Simulation summary

compound, space group, case, functional, remark, ¹¹B isotropic HFCC [MHz], dipolar hyperfine coupling T of ¹¹B (A∥ = a_iso + 2T) [MHz], nuclear quadrupole coupling constant of ¹¹B [MHz], Voronoi spin population of the atom [electrons]
BN (boron nitride), F-43m, "nearest-neighbor C_B–C_B pair, charge -1, spin 1/2, about C1 symmetry, nucleus: B with 4 N at 1.55 to 1.59 Å, 2.61 Å from the atom with the most spin", PBEsol on HSE06 geometries, this charge is never the stable one, 29.0, 2.94, 0.53, 0.026